First-principles data

Hf substituting for Al complexed with an O-site vacancy in α-alumina (charge 0, spin 1/2, about C1 symmetry, nucleus: O with 4 Al at 1.85 to 2.02 Å, 3.27 Å from the atom with the most spin) was studied in DD-PBE0 on HSE06 geometries, where its isotropic ¹⁷O HFCC equals -29.9 MHz, its uniaxial hyperfine constant b of the oxygen-17 nucleus (A∥ = a + 2b) equals -4.96 MHz, its ¹⁷O quadrupole coupling constant equals 2.30 MHz and its spin density integrated over the atom's Voronoi cell equals 0.043 electrons.
Within PBEsol on HSE06 geometries, Si on Hf's site next to interstitial H in HfO2 (Pca21) (charge 0, spin 1/2, about C1 symmetry, nucleus: O with 1 Si at 1.66 Å and 2 Hf at 2.10 to 2.26 Å, 1.66 Å from the atom with the most spin) (remark: this charge is never the stable one; the electron may be partly the host's own) is found to have an isotropic ¹⁷O HFCC of -34.5 MHz, a uniaxial hyperfine constant b of the oxygen-17 nucleus (A∥ = a + 2b) of -8.59 MHz and a spin density integrated over the atom's Voronoi cell of 0.053 electrons.